First-principles data

Crystal & Symmetry & System & Method & Remark & Result \\
\hline
NiPt & Fd-3m & (111) surface & RPBE & - & DFT (RPBE) adsorption energy for H* -0.48 eV; DFT-RPBE OH adsorption energy -0.05 eV; E_ads(H) − E_ads(OH) (RPBE) -0.43 eV \\
(011)-oriented AsRh2Sn surface & P2_1/m, #11 & - & RPBE & - & DFT (RPBE) adsorption energy for H* -0.24 eV \\
(021)-oriented ordered Hf2.5Zr1.5N surface & Ibam, #72 & - & RPBE & - & DFT (RPBE) adsorption energy for H* -0.68 eV \\
(001)-oriented Ga3Hg2Ni4 surface & I4/mmm, #139 & slab: large & RPBE & - & DFT (RPBE) adsorption energy for H* 0.56 eV \\
(001)-oriented Co5Ga4Ge surface & P2_12_12_1, #19 & - & RPBE & - & DFT (RPBE) adsorption energy for H* -0.20 eV; DFT (RPBE) adsorption energy for Cl* -0.81 eV; difference in energy of adsorption (H minus Cl) at the GGA-RPBE level 0.61 eV \\
MnPt4 & Cmmm & (151) surface & RPBE & - & DFT (RPBE) adsorption energy for H* -0.44 eV \\
AgIn5Rh4 & P4/m, #83 & - & RPBE & - & DFT (RPBE) adsorption energy for H* -0.29 eV \\
(010)-oriented O2Sb5Tl13 surface & P2/c, #13 & - & RPBE & relaxed again to a b axis 20% longer than its try's & DFT (RPBE) adsorption energy for H* 0.42 eV; DFT-RPBE OH adsorption energy 0.45 eV; E_ads(H) − E_ads(OH) (RPBE) -0.04 eV \\
(01-18)-oriented Bi4CuDy2Mg2Ni surface & R3m, #160 & - & RPBE & relaxed again to a volume 13% larger than its try's & DFT (RPBE) adsorption energy for H* -0.18 eV \\
(210)-oriented Ga4InLiRh4 surface & P4/m, #83 & - & RPBE & - & DFT (RPBE) adsorption energy for H* -0.19 eV \\
(10-1)-oriented As7Fe6GeMn2 surface & Pm, #6 & slab: large & RPBE & - & DFT (RPBE) adsorption energy for H* -0.31 eV; DFT (RPBE) adsorption energy for S* -0.85 eV; difference in energy of adsorption (H minus S) at the GGA-RPBE level 0.54 eV \\
AsNb3Si5 & C2, #5 & - & RPBE & −0.03 eV and −0.08 eV on other faces & DFT (RPBE) adsorption energy for H* -0.30 eV \\
(001)-oriented Ru2Si2Th surface & I4/mmm, #139 & - & RPBE & - & DFT (RPBE) adsorption energy for H* -0.10 eV \\
W6TeI10 & R32 & (01-12) surface & RPBE & relaxed again to an a axis 16% longer than its try's & DFT (RPBE) adsorption energy for H* -0.19 eV \\
(110)-oriented CuNiZn2 surface & Fm-3m, #225 & slab: large & RPBE & relaxed again to a volume 8% larger than its try's & DFT (RPBE) adsorption energy for H* -0.14 eV; DFT (RPBE) adsorption energy for S* -1.21 eV; difference in energy of adsorption (H minus S) at the GGA-RPBE level 1.07 eV \\
(102)-oriented Cu3SbTe4 surface & I-42m, #121 & slab: large & RPBE & relaxed again to a volume 9% larger than its try's & DFT (RPBE) adsorption energy for H* 0.07 eV; DFT-RPBE CO adsorption energy -0.52 eV; E_ads(H) − E_ads(CO) (RPBE) 0.59 eV \\
(010)-oriented Ni2PbV surface & Cmcm, #63 & - & RPBE & - & DFT (RPBE) adsorption energy for H* -0.17 eV; DFT-RPBE OH adsorption energy 0.53 eV; E_ads(H) − E_ads(OH) (RPBE) -0.69 eV \\
(110)-oriented Fe4P2Zr surface & P4_2/mnm, #136 & - & RPBE & - & DFT (RPBE) adsorption energy for H* -0.82 eV; DFT-RPBE CH3 adsorption energy -0.02 eV; E_ads(H) − E_ads(CH3) (RPBE) -0.80 eV \\
(001)-oriented Co2Si2Th surface & I4/mmm, #139 & - & RPBE & - & DFT (RPBE) adsorption energy for H* -0.36 eV \\
Cu2Ni & Immm, #71 & - & RPBE & −0.49 eV on another face & DFT (RPBE) adsorption energy for H* -0.26 eV \\
Ir4Sb3Sn & Pmm2, #25 & - & RPBE & - & DFT (RPBE) adsorption energy for H* -0.57 eV; DFT (RPBE) adsorption energy for S* -0.59 eV; difference in energy of adsorption (H minus S) at the GGA-RPBE level 0.02 eV \\
(001)-oriented IrPd2SbTe2 surface & Pnma, #62 & slab: large & RPBE & - & DFT (RPBE) adsorption energy for H* -0.24 eV; DFT (RPBE) adsorption energy for S* 0.21 eV; difference in energy of adsorption (H minus S) at the GGA-RPBE level -0.45 eV \\
(10-10)-oriented Hg3Ni surface & P-3m1, #164 & slab: large & RPBE & relaxed again to a volume 13% larger than its try's & DFT (RPBE) adsorption energy for H* 0.24 eV \\
(001)-oriented CaNiSr surface & P2_1/m, #11 & - & RPBE & - & DFT (RPBE) adsorption energy for H* -0.46 eV; DFT-RPBE CO adsorption energy -0.65 eV; E_ads(H) − E_ads(CO) (RPBE) 0.19 eV \\